Computed values

r2SCAN predicts that a neutral O monovacancy in CdO14Pb3Ru4 (C2, No. 5) (O-rich limit) has an E_f of 1.21 eV. r2SCAN predicts that InNi12Zr3 (P-4m2, No. 115) has a computed Eg of 0.00 eV. HSEsol gives Ag15Cd8CuGe8Se32 (P1, No. 1) an atomic volume of 25.5 Å³/atom. r2SCAN predicts that ordered Sc0.5Ga0.5N (P3m1, No. 156) has a formation enthalpy of -1.23 eV/atom. HSE06 predicts that stannite-type CuGaS4Zn2 has a computed direct band gap of 2.63 eV and a computed fundamental gap including spin–orbit effects of 2.63 eV. r2SCAN predicts that Al2CoCu (111) (Fm-3m, No. 225) has a vacuum work function of 4.33 eV. r2SCAN+rVV10 predicts that Cu2OSc6 (10-4) (P21/c, No. 14) has a surface energy σ of 1.74 J/m^2. G0W0 with spin-orbit coupling gives Al4Cd2S7 (Fmm2, No. 42) a computed Eg of 3.17 eV. r2SCAN predicts that ScPd5Sn (P4/mmm) has a net spin moment of 0.00 μB per atom. RPBE gives As3Cu2ScZr (001) (P21/m, No. 11) a RPBE adsorption energy of OH of 1.13 eV. r2SCAN+rVV10, for its lowest face predicts that K2Te6Zn5 (P-4m2, No. 115) has a specific surface energy of 0.22 J/m^2 and an ionization potential of the surface of 2.22 eV. r2SCAN predicts that IrO4Sn (Cmmm, No. 65) has a D_calc of 9.04 g/cm3, an energy above the convex hull of competing phases of 94 meV/atom, an atomisation energy per atom of 4.94 eV/atom and a DOS at EF of 0.14 per eV per atom. r2SCAN+rVV10 predicts that Pt3Te2 (R-3m, No. 166) has a formation enthalpy of -0.20 eV/atom. r2SCAN+U gives cuprite Cu2O a D_calc of 6.12 g/cm3 and an energy above the convex hull of competing phases of -25 meV/atom. In experiments on Cu2O (Pn-3m), the density is 6 g/cm³ (cubic, 298 K). HSE06 predicts that CaKNaO2 (P-3m1, No. 164) has a computed Eg of 0.26 eV. HSE06 with spin-orbit coupling predicts that CuS2Y (Pnma, No. 62) has a computed Eg of 2.66 eV. HSE06 gives O7Ru2Sr2 (Cmc21, No. 36) a computed Eg of 1.94 eV. r2SCAN gives Ag4Al3CrMg8Te16 (P-4m2, No. 115) a formation enthalpy of -0.69 eV/atom. PBEsol gives TlCuIn2S4 (I-42m) a D_calc of 5.17 g/cm3 and an energy above the convex hull of competing phases of 146 meV/atom. r2SCAN, against HSE06's band edges gives a N substitutional on O in calcium titanate-type Al2MgO4 a donor CTL below the CB minimum of 6.74 eV, a depth of the deepest N level of 2.43 eV and an acceptor level above the VBM of 2.43 eV. HSE06 gives Ba3B2Te6 (R-3c) a net spin moment of 0.00 μB per atom. r2SCAN gives AsCu3S3Se (Cm, No. 8) a formation enthalpy of -0.26 eV/atom. r2SCAN+rVV10 gives Be5Cd2Te7 (I-4m2, No. 119) a computed direct band gap of 1.95 eV. r2SCAN predicts that the (0001) surface of ZrNb2N4 (P63/mmc) has a surface energy σ of 1.28 J/m^2. r2SCAN predicts that Cu4Ni2Sn5 (C2/c, No. 15) has a formation enthalpy of -0.08 eV/atom. r2SCAN+rVV10 gives CsCuHg2Si2Te6 (P-1, No. 2) a shear modulus μ of 7 GPa and a Young's modulus of 18 GPa. r2SCAN gives Hf2SiAs3 (P-4m2) a shear modulus μ of 62 GPa and a Young's modulus of 160 GPa. HSE06, as a correction to r2SCAN+rVV10 predicts that K2S4Se (001) (C2, No. 5) has an IP (HSE06, most stable facet) of 5.52 eV and an E_vac − EC (HSE06) of 2.94 eV. r2SCAN predicts that K4O12Si5 (I-4, No. 82) has a net spin moment of 0.00 μB per atom. HSE06 predicts that LaY7O12 (C2/c) has a net spin moment of 0.00 μB per atom. r2SCAN gives BrI4KSn2 (110) (Cmcm, No. 63) an IP of 5.66 eV. HSE06 predicts that Gd2MgNiO6 (P21/c, No. 14) has a computed direct band gap of 3.07 eV.